Zn2YGe (#123), +2.4% isotropic strain within the (001) plane
functional: MN12-SX
density of states within about 0.2 eV of the Fermi level: 0.269 states/eV per atom
mean Fermi velocity: 10.44 10⁵ m/s

Al3GaN3As (#8)
functional: r²SCAN+SOC
formation energy: -0.79 eV per atom